Simulation summary

P at the Σ5 (210)[001] symmetric tilt grain boundary in fcc Cu, most stable interstitial site, one solute atom per 0.86 nm²
functional: r2SCAN meta-GGA
remark: this method missed its lab check
segregation energy from a substitutional site in bulk Cu (negative if bound): -0.72 eV